Simulation summary

MnP-type zirconium monotelluride in Pnma, (010) slab, 7.6 Å film by WC (remark: doubtful: it includes the strain energy of another functional's geometry) -> E_surf 1.05 J m-2
niobium gallium carbide (Nb2GaC) in P6_3/mmc, (10-10) slab, 5.4 Å film by LDA -> E_surf 2.90 J m-2
alpha-CsHF2 in I4/mcm, (100) surface, 9.2 Å film by CHGNet 0.3.0 (machine-learned potential) -> E_surf 0.14 J m-2
TaInSe2 in P-6m2, (11-20) slab, 10.2 Å film by GGA-PBE (remark: doubtful: it includes the strain energy of another functional's geometry) -> E_surf 0.75 J m-2